H-covered Si(001)-2×1, reaction GeH3(g) + H* → GeH4(g) (abstraction by a radical) at a surface Ge atom next to Ge, 2.36 nm² cell by rev-vdW-DF2//r2SCAN+rVV10 (remark: not checked against measurements) -> reaction energy from separated reactants to separated products -0.59 eV, net energy change for adsorption plus surface reaction, starting from separated reactants and excluding product desorption -0.80 eV, energy cost of releasing the product molecule from the surface into the gas phase 0.21 eV
Ga dangling bond (backed by three N) with added SH near the interface of Al2O3 on Al0.25Ga0.75N(0001), 0.8 Å into the Al0.25Ga0.75N from interface 1, the Ga face, (0001), of Al0.25Ga0.75N against Al2O3 by r2SCAN (remark: one site in one model; the site was built around H, so may be tight; a lower structure may be missing; its depth differs with its charge; not checked against measurements) -> passivation reaction energy (negative if exothermic) exchanging atoms with orthorhombic S8 and H2 molecules (Fermi level at mid-gap of Al0.25Ga0.75N) 0.49 eV, defect passivation reaction energy from H₂S evolving 1/2 H₂, exothermic negative, EF at midgap of Al₀.₂₅Ga₀.₇₅N 0.77 eV